Computed values

We ran transition-state theory on r2SCAN+rVV10 on the reaction O-H* + HfCp2Cl2 → O-Hf(C5H5)2Cl* + HCl (HfCp2Cl2 = dichlorobis(cyclopentadienyl)hafnium) on amorphous Al2O3 with 7.2 OH/nm² (1.11 nm² supercell, gas pressure 10 Pa) (remark: this method missed its lab check on sticking probabilities; no saddle was found; one patch of a glass that a learned potential made; the slab has a lower form; with estimated vibrations) and found that its decadic logarithm of the reaction probability per incident molecule at 250 °C is 0.0.